DFT results

With PET-MAD corrected by r2SCAN, we obtain for Li3Ca4Mg5 (P-6m2) a latent heat of fusion per unit volume of the cold crystal of 0.58 kJ/cm³.

With PET-MAD corrected by r2SCAN, we obtain for niobium diantimonide (C2/m) a latent heat of fusion per unit volume of the cold crystal of 2.46 kJ/cm³.